Computed values

r²SCAN run on a regular As-As bond with added H and F near the interface of Al2O3 on As-terminated In0.5Ga0.5As(001), 1.2 Å into the In0.5Ga0.5As from interface 1, the upper As-terminated (001) face of In0.5Ga0.5As against Al2O3 (remark: one site in one model; this method missed its lab check) finished: bond length As-H (q = 0) = 1.512 Å, harmonic As-H stretch wavenumber, charge state 0 = 2155 cm^-1, anharmonic As-H stretch vibration wavenumber, q = 0 = 2063 cm^-1, harmonic As–D stretching frequency, charge state 0 = 1534 cm^-1, anharmonic As–D stretching-mode wavenumber (q = 0) = 1488 cm^-1
r²SCAN run on Zr impurity at the (10-13) symmetric tilt boundary with [1-210] tilt axis in hexagonal close-packed Ru, Ru substitutional site, 2.3 Å off the boundary plane, 1 solute/0.67 nm² (remark: this method missed its lab check) finished: solute segregation energy, referenced to a substitutional site in bulk Ru (negative values favour segregation) = -0.23 eV
r²SCAN run on amorphous 1:4:1 indium-gallium-zinc oxide, O atom (bonded to 3 Ga; 3.68 Å from the defect) at interstitial H (charge +1; as a hydroxyl; nearest metals Zn at 2.4 Å, Ga at 2.6 Å, In at 2.7 Å, Ga at 2.9 Å and Ga at 3.3 Å) (remark: such values missed their lab check; a learned potential made the glass) finished: ¹⁷O quadrupole coupling C_Q (eQV_zz/h) = 5.82 MHz, asymmetry parameter of the nuclear quadrupole interaction = 0.45
ωB97M-V//ωB97X-D3(BJ) run on reaction of Al(C2H5)2(CH3O) with CH3OH to form Al(C2H5)(CH3O)2 and C2H6 in the gas phase finished: Eckart tunneling coefficient of the highest-lying transition state at 100 °C = 1, Eckart tunneling coefficient of the highest-lying transition state at 200 °C = 1, Eckart tunneling coefficient of the highest-lying transition state at 300 °C = 1, Eckart tunneling coefficient of the highest-lying transition state at 400 °C = 1